Rb4VTe4 [P42/nmc] was studied in r2SCAN+rVV10, where its energy above the ground-state hull equals 2 meV/atom, its crystal binding energy relative to isolated atoms equals 3.04 eV/atom, its density equals 3.87 g/cm^3 and its ΔHf (incl. SOC) equals -1.001 eV/atom.